DFT results

Sc₃Ir₂Cu (space group P-3m1, no. 164)
functional: r2SCAN
D_calc: 9.68 g/cm³
formation energy with respect to competing phases: -6 meV atom⁻¹
cohesive energy: 5.91 eV atom⁻¹
electronic DOS g(E_F): 0.52 per eV per atom

antifluorite rubidium oxide
functional: r2SCAN
D_calc: 4.03 g/cm³
formation energy with respect to competing phases: -129 meV atom⁻¹
cohesive energy: 2.50 eV atom⁻¹
experiment: density = 4 g/cm³, cohesive energy = 2.56 eV per atom (atomization enthalpy at 298 K, from measured heats, thermochemical cycle)

AuCd3 (space group P-3c1)
functional: r2SCAN+rVV10
D_calc: 10.89 g/cm³
cohesive energy: 2.11 eV atom⁻¹
electronic DOS g(E_F): 0.218 per eV per atom
experiment: AuCd3 (Cu3P type, P63cm): density = 10.88 g/cm³ (X-ray density, X-ray diffraction)

Cs₂SeS (space group Imm2, no. 44)
functional: r2SCAN+rVV10
D_calc: 3.53 g/cm³
formation energy with respect to competing phases: 40 meV atom⁻¹
cohesive energy: 2.96 eV atom⁻¹

La₂Ni₄GaSi₃ (space group P4mm, no. 99), spin-unpolarized
functional: r2SCAN
D_calc: 6.66 g/cm³
cohesive energy: 5.04 eV atom⁻¹
electronic DOS g(E_F): 0.768 per eV per atom

CoTaTe₃ (space group P2₁/m, no. 11)
functional: r2SCAN
D_calc: 7.56 g/cm³
formation energy with respect to competing phases: 30 meV atom⁻¹
cohesive energy: 4.21 eV atom⁻¹
electronic DOS g(E_F): 0.29 per eV per atom

GdCuZn₂ (space group Cmcm, no. 63)
functional: r2SCAN
D_calc: 8.35 g/cm³
formation energy with respect to competing phases: 15 meV atom⁻¹
cohesive energy: 3.04 eV atom⁻¹
electronic DOS g(E_F): 0.49 per eV per atom

La₂IrGe₂ (space group C2/m, no. 12)
functional: r2SCAN
D_calc: 8.59 g/cm³
formation energy with respect to competing phases: 51 meV atom⁻¹
cohesive energy: 5.45 eV atom⁻¹
electronic DOS g(E_F): 0.52 per eV per atom

La₃Nb₈O₂₄ (space group C2/m, no. 12)
functional: r2SCAN+rVV10
D_calc: 5.25 g/cm³
formation energy with respect to competing phases: 22 meV atom⁻¹
cohesive energy: 7.05 eV atom⁻¹
electronic DOS g(E_F): 0.08 per eV per atom

Ho₂Rh₃In (space group P-3m1, no. 164)
functional: r2SCAN
D_calc: 11.40 g/cm³
formation energy with respect to competing phases: 18 meV atom⁻¹
electronic DOS g(E_F): 0.31 per eV per atom

Ti₂CuSb₃ (space group P-4m2, no. 115)
functional: PBEsol
D_calc: 7.59 g/cm³
formation energy with respect to competing phases: 70 meV atom⁻¹
electronic DOS g(E_F): 0.83 per eV per atom

TmRu₂Ge₂ (space group I4/mmm, no. 139)
functional: r2SCAN
D_calc: 9.90 g/cm³
formation energy with respect to competing phases: -45 meV atom⁻¹
electronic DOS g(E_F): 0.43 per eV per atom

Hf₃Co₂Au₃ (space group P4/mmm, no. 123)
functional: r2SCAN
D_calc: 14.95 g/cm³
formation energy with respect to competing phases: 123 meV atom⁻¹
cohesive energy: 5.22 eV atom⁻¹
electronic DOS g(E_F): 0.50 per eV per atom

Li₃CrO₄ (lithium chromate(V)) (space group Pmn2₁, no. 31)
functional: r2SCAN+U
D_calc: 2.73 g/cm³
formation energy with respect to competing phases: -39 meV atom⁻¹

Pr4Cu3Bi8 (space group P-42m)
functional: r2SCAN
D_calc: 9.69 g/cm³
formation energy with respect to competing phases: 19 meV atom⁻¹
electronic DOS g(E_F): 0.30 per eV per atom

Ca₃Al₂O₆ (tricalcium aluminate) (space group R-3m, no. 166)
functional: r2SCAN
D_calc: 2.97 g/cm³
formation energy with respect to competing phases: 93 meV atom⁻¹
cohesive energy: 5.97 eV atom⁻¹
experiment: Ca3Al2O6 (cubic, Pa-3): density = 3.06 g/cm³

ZrAgZn (space group P6₃/mmc, no. 194)
functional: r2SCAN
D_calc: 8.31 g/cm³
formation energy with respect to competing phases: 41 meV atom⁻¹
cohesive energy: 3.53 eV atom⁻¹
electronic DOS g(E_F): 0.46 per eV per atom

Cu2CdSnSe4 (space group I-42m)
functional: LDA
D_calc: 6.03 g/cm³
formation energy with respect to competing phases: 14 meV atom⁻¹
electronic DOS g(E_F): 0.01 per eV per atom
experiment: density = 5.78 g/cm³ (tetragonal, calculated from X-ray cell)

K₃Pt₄In₄ (space group I-43m, no. 217)
functional: r2SCAN
D_calc: 7.97 g/cm³
formation energy with respect to competing phases: 15 meV atom⁻¹
cohesive energy: 3.63 eV atom⁻¹
electronic DOS g(E_F): 0.40 per eV per atom

BiS₂ (bismuth disulfide) (space group C2/m, no. 12)
functional: r2SCAN+rVV10
D_calc: 6.29 g/cm³
formation energy with respect to competing phases: 11 meV atom⁻¹
cohesive energy: 3.27 eV atom⁻¹

CdZn₁₅Si₈O₄₀ (space group P1, no. 1)
functional: r2SCAN
D_calc: 3.70 g/cm³
formation energy with respect to competing phases: 118 meV atom⁻¹
cohesive energy: 4.58 eV atom⁻¹

AgIrS₂ (space group R-3m, no. 166)
functional: r2SCAN+rVV10
D_calc: 7.81 g/cm³
formation energy with respect to competing phases: 29 meV atom⁻¹
cohesive energy: 4.60 eV atom⁻¹

CaPd2Ga (space group P63/mmc), no spin
functional: r2SCAN
D_calc: 6.95 g/cm³
cohesive energy: 4.04 eV atom⁻¹
electronic DOS g(E_F): 0.391 per eV per atom

Hf₅NiSb₃ (space group P6₃/mcm, no. 193)
functional: r2SCAN
D_calc: 12.17 g/cm³
formation energy with respect to competing phases: 11 meV atom⁻¹
cohesive energy: 5.48 eV atom⁻¹
electronic DOS g(E_F): 0.60 per eV per atom

orthorhombic CaMoO₃
functional: r2SCAN+U+rVV10
D_calc: 5.14 g/cm³
formation energy with respect to competing phases: 6 meV atom⁻¹
experiment: density = 5.171 g/cm³ (perovskite type, X-ray cell volume)

ScW(PO₄)₃ (space group R-3, no. 148)
functional: r2SCAN
D_calc: 3.55 g/cm³
formation energy with respect to competing phases: 0 meV atom⁻¹
cohesive energy: 5.91 eV atom⁻¹

AgMgGaTe3 (space group C2221)
functional: r2SCAN+rVV10
D_calc: 5.19 g/cm³
cohesive energy: 3.12 eV atom⁻¹

SrRu₃O₉ (space group P2₁/m, no. 11)
functional: r2SCAN
D_calc: 5.60 g/cm³
formation energy with respect to competing phases: 53 meV atom⁻¹
cohesive energy: 4.94 eV atom⁻¹
electronic DOS g(E_F): 0.38 per eV per atom

Li₂BaSnS₄ (space group I-42m, no. 121)
functional: r2SCAN+rVV10
D_calc: 3.51 g/cm³
formation energy with respect to competing phases: -35 meV atom⁻¹
cohesive energy: 4.12 eV atom⁻¹
experiment: density = 3.52 g/cm³ (tetragonal, calculated from X-ray cell)

TiGe₂ (titanium digermanide) (space group P6₂22, no. 180)
functional: r2SCAN
D_calc: 6.77 g/cm³
formation energy with respect to competing phases: 62 meV atom⁻¹
cohesive energy: 4.53 eV atom⁻¹
electronic DOS g(E_F): 0.42 per eV per atom
experiment: TiGe2 (TiSi2 type, Fddd): density = 6.69 g/cm³ (X-ray)

InSbTe3 (space group R3m)
functional: r2SCAN+rVV10
D_calc: 6.37 g/cm³
formation energy with respect to competing phases: 18 meV atom⁻¹
cohesive energy: 2.83 eV atom⁻¹

Ti₄C₃N (space group Pm-3m, no. 221)
functional: r2SCAN
D_calc: 5.04 g/cm³
formation energy with respect to competing phases: -2 meV atom⁻¹
cohesive energy: 7.05 eV atom⁻¹
electronic DOS g(E_F): 0.21 per eV per atom